DFT results

Task: estimate the DFT-r2SCAN result for a (10-10) slab of Mo2GaC MAX phase.
Answer: surface formation energy 1.69 J m⁻²

Task: estimate the DD-r2SCANH with spin-orbit coupling result for VSbO4 [Pnna].
Answer: computed Eg 2.51 eV

Q: What does strained cells' stresses (r2SCAN+rVV10) give for PbAl2Te4 (lead aluminum telluride) [P4/nbm]?
A: The longitudinal modulus M passed to AMSET is 55 GPa.

Task: estimate the DFT-r2SCAN result for LaYTe3 (lanthanum yttrium telluride) [Cmcm].
Answer: lattice thermal conductivity along the a axis at room temperature from the Boltzmann transport equation with r2SCAN 1.58 W/mK, κ_lat,b (300 K, BTE, r2SCAN) 0.90 W/mK, phonon thermal conductivity along the c axis at room temperature from r2SCAN Boltzmann transport calculations 1.05 W/mK, phonon mean free path at 50% cumulative lattice thermal conductivity at room temperature (BTE, r2SCAN) 5.6 nm, mean κ_lat at room temperature with no phonon–isotope scattering (r2SCAN phonon BTE) 1.18 W/mK and relative weight of four-phonon processes in the scattering of heat-conducting phonons at room temperature (r2SCAN Boltzmann transport) 14.5 %